First-principles data

Crystal  System  Theory  Remark  net spin within the atom's Voronoi cell [electrons]
ferroelectric orthorhombic HfO₂  Si_Hf-V_O pair, charge -3, spin 1/2, on the O site with 3 Hf at a mean 2.10 Å, about C1 symmetry, nucleus: Hf with 7 O at 2.06 to 2.26 Å, 5.48 Å from the atom with the most spin  PBEsol on HSE06 geometries  the electron may be partly the host's own  0.010